| formula | case | theory | remark | result |
|---|---|---|---|---|
| gaseous WBr2 | name: tungsten dibromide | CCSD(T)//ωB97X-D3(BJ) | not checked against measurements | vertical IP 8.01 eV; AIE 7.84 eV; vertical EA 1.89 eV |
| gaseous c-C4F8O | name: octafluorotetrahydrofuran | PBE0-D3(BJ)//ωB97X-D3(BJ) | - | vertical IP 12.40 eV; AIE 11.57 eV |